Calculated properties

r2SCAN meta-GGA predicts that a neutral Sc-site vacancy (VSc) (next to 4 As and 2 Se) in Sc$_{5}$As$_{4}$Se [I4/m, tetragonal] (30-site supercell) has a mean outward shift of the defect site's first shell of neighbours of 0.025 Å and a largest shift of a host atom of 0.060 Å. r2SCAN meta-GGA predicts that a neutral As-on-P antisite (site 1 of 3) in Al6P3As2Sb [Cm] (36-atom cell) has a mean outward shift of the defect site's first shell of neighbours of 0.059 Å and a largest shift of a host atom of 0.062 Å.